Calculated properties

Task: estimate the r2SCAN result for KCaN in P4/nmm, tetragonal.
Answer: volume per atom 20.8 Å³ per atom

Q: What does PBE give for K3BeAlS4 in C2, monoclinic?
A: The magnetic moment is 0.00 μB/atom.

Q: What does PBE give for ZrNI in P-1, triclinic?
A: The magnetic moment is 0.00 μB/atom.

Task: estimate the HSE06 result for BaSrTeF2 in P4/nmm.
Answer: calculated smallest valence-to-conduction band separation at the same k-point 3.28 eV

Q: What does r²SCAN+rVV10 give for CsMnFeS3 in C222_1, orthorhombic?
A: The D_calc is 3.92 g/cm³ and the cohesion energy is 4.11 eV/atom.

Q: What does r²SCAN+rVV10 give for LaPtSb in P6_3mc, hexagonal?
A: The magnetic moment is 0.00 μB/atom.

Task: estimate the r2SCAN result for Sc3Mg2ZrSi4 in Cmcm, orthorhombic.
Answer: D_calc 3.48 g/cm³, formation energy with respect to competing phases 21 meV atom⁻¹, cohesion energy 4.69 eV/atom and DOS(E_F) 0.31 per eV per atom

Task: estimate the PBE0 result for MgB2O4 in P2_1/c, monoclinic.
Answer: calculated band-gap energy 7.35 eV